Calculated properties

Task: estimate the BEEF-vdW result for the (110) surface plane of cubic Rb2KCoH6 (Fm-3m) (11.7 Å slab).
Answer: theoretical smallest direct gap 0.440 eV

Q: What does rVV10 give for a niobium substitutional on indium (site 1 of 2) in rhombohedral In3Te4 (R-3m) (on 1 of 12 sublattice sites)?
A: The density of states within about 0.4 eV of the Fermi level is 0.490 states/eV per atom.

Q: What does SCAN+rVV10 give for rhombohedral KFeO3 (R-3m) (remark: doubtful: it includes the strain energy of another functional's geometry)?
A: The formation energy is -1.40 eV per atom.

Task: estimate the BEEF-vdW result for a lithium substitutional on palladium (site 2 of 3) in rhombohedral Zr3Pd4 (R-3) (on 1 of 16 sublattice sites).
Answer: substitution energy 1.06 eV

Q: What does DFT-PBEsol give for a bromine substitutional on oxygen (6-fold site) in tetragonal SrTiO3 (I4/mcm) (on 1 of 24 sublattice sites)?
A: The substitution energy is 5.00 eV.

Task: estimate the LDA+SOC result for cubic UNi4Zn (F-43m).
Answer: density of states within about 0.4 eV of the Fermi level 1.285 states/eV per atom

Task: estimate the PBEsol+DMFT result for tetragonal Zr4Ta3Nb4VN4 (I4mm).
Answer: largest lasting moment of a d shell in the paramagnet 0.303 μB, largest instantaneous moment of a d shell 1.905 μB and mass enhancement of the quasiparticles 1.099

Task: estimate the DFT-r2SCAN result for neutral interstitial oxygen in tetragonal FrLiWO4 (I-4) (supercell size: 28 atoms).
Answer: net spin moment of the cell 2 μB and largest spin moment on one atom 1.486 μB